{"compound": "interstitial H near the interface of amorphous Al2O3 on SnO(001)", "system": "0.0 Å into SnO off interface 1, relaxed to 1 O bond(s) at charge +1 and to 1 Sn bond(s) at charge -1", "method": "r²SCAN+rVV10", "remark": "one site in one model; one charge is only metastable; its depth differs with its charge; the same calculation in HSE06 missed its lab check", "+1/-1 CTL relative to the SnO VBM [eV]": 1.04}